First-principles data

pristine Mo(110), MoCl5 adsorbed on a full inhibitor layer of 1,2,4-triazole (bound by triazole → C2H3N3*; 2.6 per nm²), 1.54 nm² of surface per supercell | r2SCAN+rVV10 | shortest distance from the molecule's Cl to the surface's Mo: 2.52 Å | shortest distance from the molecule's Mo to an inhibitor's N: 2.25 Å | height of the precursor's Mo above the undisturbed layer's top heavy atom: 1.3 Å | net Bader charge of the adsorbed molecule: -1.20 e